DFT results

PBEsol run on Ag3C6LiNa2 (R32), uniaxially strained by +1.5% along [11-20] finished: strain energy E_s = 0.159 meV/atom, stress along the uniaxial loading direction (positive for tension) = 0.181 GPa
SevenNet-l3i5 (machine-learned potential) run on Br5Cs2IZr (I4mm), (100)-plane biaxial strain: -1.6% finished: strain energy E_s = 1.060 meV/atom, mean in-plane normal stress in the tension-positive convention = -0.262 GPa
optB88-vdW run on S4Se2Sn2Zr (P3m1), uniaxially strained by -1.5% along [11-20] finished: strain energy E_s = 1.862 meV/atom, stress along the uniaxial loading direction (positive for tension) = -1.640 GPa
rigid-ion Morse (force field) run on calcium metagermanate perovskite (Pnma), (100)-plane biaxial strain: -1.5% finished: strain energy E_s = 6.712 meV/atom, mean in-plane normal stress in the tension-positive convention = -6.945 GPa
Stillinger-Weber (force field) run on Cd5Hg2S6Se (Imm2), under uniaxial strain of +2% in the [100] direction, other dimensions fixed finished: strain energy E_s = 3.384 meV/atom, stress along the uniaxial loading direction (positive for tension) = 2.113 GPa
SevenNet-0 (machine-learned potential) run on m-lanthanum niobate, uniaxially strained by +0.8% along [001] (remark: doubtful) finished: strain energy E_s = 0.175 meV/atom, stress along the uniaxial loading direction (positive for tension) = 0.502 GPa
r2SCAN run on CsKRb2Mg4P4 (I4mm), +1% biaxial strain in the (100) plane finished: strain energy E_s = 1.063 meV/atom, mean in-plane normal stress in the tension-positive convention = 0.606 GPa
PBEsol run on magnesium orthovanadate (Mg3V2O8) (Cmce), under uniaxial strain of +3.6% in the [001] direction, other dimensions fixed finished: strain energy E_s = 8.213 meV/atom, stress along the uniaxial loading direction (positive for tension) = 6.353 GPa